Computed values

## amorphous SiO2, one CH4 molecule, at one cell's lowest site, centred 3.51 Å from the nearest atom of the undisturbed glass, closest contact H to O 2.87 Å
r2SCAN+rVV10 results
remark: not checked against measurements; a learned potential made the glass
insertion energy (from the gas phase, negative when bound): -0.38 eV
zero-point energy correction to the solution energy: 0.03 eV

## the reaction Ru(C6H6)(tmm)(g) + 17/6 chd(g) → Ru(s) + 23/6 C6H6(g) + 2 C2H4(g) + 11/6 H2(g), chd: 1,3-cyclohexadiene, tmm: trimethylenemethane
ωB97M-V with measured sublimation enthalpies results
remark: this method missed its lab check
heat of reaction at 298 K (ΔH): -2.31 eV

## amorphous HfO₂ bearing 6.7 OH groups per square nanometer, surface Hf atom (bonded to 6 O, and to F of the adsorbate; 3.1 Å below the adsorbate-free surface's top heavy atom) beside intact adsorbed WF6, at a coverage of 0.84/nm²
r2SCAN on r2SCAN+rVV10 geometries results
remark: one small patch, and a learned potential made the glass; partly dissociated, with a bond stretched by over 18%; a bond of the surface opens
Q_Bader of Hf (ground state): 2.70 e
Bader charge of Hf with the core hole (hole charge included): 2.86 e

## amorphous InGaZnO4, Ga atom (bonded to 6 O; 2.75 Å from the defect) at interstitial H (charge -1; as H on metal; nearest metals In at 1.8 Å, In at 1.8 Å, Ga at 2.7 Å, Ga at 3.1 Å and In at 3.2 Å)
LAK on r2SCAN geometries results
remark: such values missed their lab check; a learned potential made the glass; usually not the lowest form at this charge
⁷¹Ga quadrupole coupling constant (C_Q): 12.7 MHz

## homogeneous gas-phase protolytic reaction between BCl₃ and HN(CH₃)₂ producing BCl₂N(CH₃)₂ and HCl
transition-state theory with Eckart tunneling on CCSD(T)//ωB97X-D3(BJ) results
remark: the same calculation in ωB97M-V missed its lab check on rates; overstated, as the saddle lies below the reactants
log10(k_∞/cm³ molecule⁻¹ s⁻¹) at 100 °C: -13.8
log10(k_∞/cm³ molecule⁻¹ s⁻¹) at 200 °C: -13.9
log10(k_∞/cm³ molecule⁻¹ s⁻¹) at 300 °C: -14.0
log10(k_∞/cm³ molecule⁻¹ s⁻¹) at 400 °C: -14.0

## HN(CH₃)₂* on W(110)
rev-vdW-DF2 results
nearest surface W distance from adsorbate N: 2.32 Å
d_C–N of the adsorbed species: 1.48 Å

## K–Sc pair (neutral atoms, isolated), lowest-energy electronic solution found, classical scattering integral over the repulsive part of the pair potential, energy as E_CM
scalar-relativistic PBE0 results
remark: not checked against measurements
diffusion cross section at 100 eV: 3.59 Å²
diffusion cross section at 300 eV: 2.00 Å²
diffusion cross section at 1000 eV: 0.955 Å²
diffusion cross section at 3000 eV: 0.425 Å²

## non-crystalline In–Ga–Zn oxide with [In]:[Ga]:[Zn] = 4:1:1, Zn atom (bonded to 5 O at 2.02 to 2.22 Å) (the lower in coupling of 2 such), melt-quench model no. 4, without defects
LAK on r2SCAN geometries results
remark: such values missed their lab check; a learned potential made the glass
zinc-67 quadrupolar coupling C_Q: -7.8 MHz

## OsAl (Pm-3m)
r2SCAN + SOC results
remark: not checked against measurements
λ: 0.456
transport electron-phonon coupling constant λ_tr: 0.444
logarithmic mean phonon energy, ω_log: 15.4 meV

## OH-covered wurtzite CoO(0001) (5.7 bridging OH/nm²) as a model for the native oxide on Co, reaction [C2H3O2]* + Hf(NMe2)4 → NMe2* + [C2H3O2]Hf(NMe2)3* (Hf(NMe2)4 = tetrakis(dimethylamido)hafnium) at a full inhibitor layer of acetic acid (bound by AcOH + OH* → C2H3O2* + H2O; 5.7 per nm²), less one molecule per cell,, simulation cell cross-section 1.40 nm²
r2SCAN+rVV10 results
remark: not checked against measurements; other bonds change too
energy of the adsorbed products relative to the separated reactants: -0.30 eV

## the gas-phase dissociative ionization e⁻ + Ta(NtBu)H → TaH + NtBu⁺ (rearranged) + 2 e⁻
B2GP-PLYP-D3(BJ)//ωB97X-D3(BJ) results
remark: not checked against measurements; a ground state's spin is unsure; lacks the spin-orbit correction
0 K thermochemical limit for the reaction: 12.48 eV

## reaction Ni(iPr-dad)2(g) + 25/2 AlH(CH3)2(g) → NiAl(s) + 23/2 AlH2(CH3)(g) + 17/2 CH3CCH(g) + 4 HCN(g) + 12 H2(g), iPr-dad: 1,4-diisopropyl-1,4-diazabutadiene
ωB97M-V with measured sublimation enthalpies and rev-vdW-DF2's formation energy of the solid results
remark: this method missed its lab check
heat of reaction at 298 K (ΔH): 29.00 eV

## copper (Fm-3m, #225), Re replacing Cu at the coherent twin interface with (111) twin plane
DFT-r2SCAN results
remark: this method missed its lab check
Δγ per 1% of sites (dilute random solution estimate): 2.2 mJ/m²

## In-doped zinc-blende ZnO (4.17% of cation sites) with 2.08% compensating cation vacancies, stress-free, Zn₄₅In₂O₄₈ SQS supercell, one configuration
DFT-r2SCAN results
remark: not checked against measurements
energy difference from the wurtzite phase, E − E_wurtzite: 19.7 meV per formula unit

## gaseous Al(NMe2)2
PBE0-D3(BJ) results
dipole moment of the molecule, μ: 0.51 D
HOMO level: -5.34 eV
theoretical HOMO–LUMO gap: 3.35 eV
zero point energy: 430.8 kJ/mol
S° at T = 298 K: 413 J/(mol K)
strongest IR band position (harmonic): 2974 cm^-1

## gas-phase dissociative electron attachment e⁻ + HfEt(NMe2) → HfEt + NMe2⁻
B2GP-PLYP-D3(BJ)//ωB97X-D3(BJ) results
remark: not checked against measurements; the spin-orbit correction may lower a closed shell slightly too much
0 K thermochemical limit for the reaction: 3.66 eV

## CH₃CHCH adsorbed on the silicon-terminated (021) face of the C49 polymorph of TiSi₂ (a axis shortest, b axis longest)
r2SCAN+rVV10//rev-vdW-DF2 results
remark: the same calculation in rev-vdW-DF2 missed its lab check
ΔE_f [CH₄(g)/H₂(g) reference]: 2.17 eV

## clean GaN(10-10) surface with an adsorbed Ni_3 cluster, lowest-energy structure found, unreacted with the surface
r2SCAN+rVV10 results
remark: this method missed its lab check
−E_form per atom of the adsorbed cluster, relative to isolated adatoms (positive = stable): 0.74 eV
single-atom removal energy, referenced to an isolated adatom on the surface: 0.88 eV
E/atom above the bulk metal: 1.32 eV
cohesive energy per atom of the adsorbed cluster, including its bonding to the surface, vs. free atoms (positive = bound): 3.52 eV

## N₂ adsorbate on 4H-SiC(0001) with a complete Si–OH termination layer, associative (non-dissociative) adsorption at 1.02 nm⁻²
ωB97M-V//r2SCAN+rVV10 results
remark: not checked against measurements; an idealized termination
binding energy to the surface (negative if bound): -0.11 eV

## adsorbate-free Mo(110) surface, ordered monolayer of the thiol C6H5F9S (R-SH → RS* + ½ H2, R = 1H,1H,2H,2H-perfluorohexyl), Γ = 2.38 molecules nm⁻², 1/cell
optB88-vdW on rev-vdW-DF2 geometries results
remark: not checked against measurements
grafting energy per molecule from the vapour onto the ungrafted surface (favourable when negative): -3.08 eV

## oxygen-deficient ferroelectric o-phase Hf₀.₅Zr₀.₅O₂ (Pca2_1), uncompensated, O-site vacancy fraction 1.56%, fully relaxed, one Hf₁₆Zr₁₆O₆₃ SQS, uniform shift-across (SA) switching path through Pbcm, O passing through the cation planes
r2SCAN+rVV10 results
volume per cation at the transition state: 32.47 Å3
theoretical bandgap (at the transition state): 2.13 eV

## gas-phase reaction ZrBr(OMe)3 → Zr(OMe)3 + Br
ωB97M(2)//PBE0-D3(BJ) results
remark: not checked against measurements
enthalpy of bond dissociation at 298 K: 437.4 kJ/mol

## OH⁻-mediated Si–N bond breaking in the Si(NH₂)(OH)₂-N(SiH₃)₂ cluster model of silicon nitride in water, 3 added explicit waters, c(etchant) = 1 mol/L, along the associative path
LC-ωPBE-D3(BJ)/SMD//B3LYP-D4 results
remark: this method missed its lab check; in ωB97M-V/SMD it lies below a neighboring minimum, so is no barrier from that side
Gibbs energy ΔG of transition state 3 (hydrogen transfer step) with respect to infinitely separated reactants at 25 °C: 20.8 kJ/mol

## reaction CoH(CO)₂⁺(g) → CoH(CO)⁺(g) + CO(g)
ωB97M-V//ωB97X-D3(BJ) results
remark: not checked against measurements; a ground state's spin is unsure
0 K dissociation energy: 1.48 eV

## alpha-aluminium oxide, Hᵢ–Si_Al complex, charge +1, spin 1/2, about C1 symmetry, nucleus: H with 2 Al at 1.91 to 1.96 Å and 6 O at 2.01 to 2.06 Å, part of the defect and with the most spin
r2SCAN on HSE06 geometries results
remark: this charge is never the stable one
¹H isotropic hyperfine coupling constant: 1441 MHz
¹H anisotropic hyperfine constant b (A∥ = a + 2b): 8.42 MHz
Voronoi spin population of the atom: 0.655 electrons

## Y in place of Hf paired with a vacancy of O at the 180° domain wall on (010) in polar orthorhombic (Pca21) HfO2, with the tetragonal pattern kept and the polar layers in register, charge +1, defect at (0, 0, 0) and (-0.25, -0.25, -0.25) of the non-polar parent's cell, 3-fold O site, one defect per 53 Å² of wall
LDA on r2SCAN+rVV10 geometries results
remark: not checked against measurements; uncorrected for its images' field, which can attract the wall; the defect changes its form as the wall passes
absolute difference in defect energy between the two domains: 0.101 eV

## the aqueous cleavage of the Si-O bond of Si(CH3)(OCH3)(CH2OC(O)(C(CH3)(=CH2)))-OCH3 by OH⁻, 3 further explicit waters, etchant at 1 mol/L, associative path
PBE0-D3(BJ)/SMD//B3LYP-D4 results
remark: this method missed its lab check
ΔG(separated reactants → reactant complex) at 25 °C: 31.8 kJ/mol
Gibbs free energy of the first transition state (Si-O bond formation) relative to the separated reactants at 25 °C: 62.4 kJ/mol
Gibbs free energy of the intermediate (adduct) relative to the separated reactants at 25 °C: 32.3 kJ/mol
free energy of the second transition state (Si–O bond breaking) relative to the isolated reactants at 25 °C: 49.1 kJ/mol
free energy of the product complex with respect to the isolated reactants at 25 °C: -13.5 kJ/mol

## single Mo interstitial in silicon-rich amorphous SiN:H with 13% H content, most stable site in each amorphous cell, cell-averaged
PBEsol on r2SCAN geometries results
remark: not checked against measurements; the glass is a bond-switching model; charge or spin leaves the guest in some cells; an electronic state is unsure; inside a band
transition level ε(2+/3+) measured from the VBM: -0.71 eV

## surface reaction CH₃N(CH₂)CH₂CH(CH₃)O_ads → CH₃N(CH)CH₂CH(CH₃)O_ads + H_ads on single-crystal Ni(111)
harmonic transition-state theory on r2SCAN+rVV10//rev-vdW-DF2 results
remark: the same calculation in rev-vdW-DF2 missed its lab check on barriers
log10 of the forward rate constant in s⁻¹ at 200 °C: 8.2
log10 of the forward rate constant in s⁻¹ at 300 °C: 9.1
log10 of the forward rate constant in s⁻¹ at 400 °C: 9.7
log10 of the reverse rate coefficient in s⁻¹ per surface site at 300 °C, for unit coverages of the reacting species: 7.1

## wurtzite ZnO (P63mc), Al on Zn's site next to Mg on Zn's site, charge +1, atom: Al with 4 O at 1.79 Å, part of the defect
r2SCAN ΔSCF results
remark: such values missed their lab check, which had only other elements
Al 2p core-level binding energy shift relative to substitutional Al on the Zn site in charge state +1: 0.01 eV
initial-state Al 2p binding-energy shift with respect to the Al_Zn defect with charge +1: 0.00 eV
final-state component of the Al 2p CLS (vs. Al_Zn with q = +1): 0.01 eV

## SiHF₃* → SiF₃* + H* step on ruthenium/silicon-terminated CsCl-type RuSi(110)
r2SCAN+rVV10//rev-vdW-DF2 results
remark: not checked against measurements; a pose with a barely broken bond is lower
surface reaction energy ΔE, each adsorbate in its own cell: -1.05 eV

## titanium monosilicide (Pnma, #62), bound C–vacancy pair, with the vacancy on the Ti site,, C neighbouring 2 Si and 3 Ti, vacancy creation included, C from CH₄ precursor giving off H₂, Ti removed to its elemental phase
r2SCAN+rVV10 on rescaled r2SCAN geometries results
remark: not checked against measurements
energy of solution ΔE_sol (ZPE not included): 5.89 eV
dissolution energy with r2SCAN zero-point correction: 5.33 eV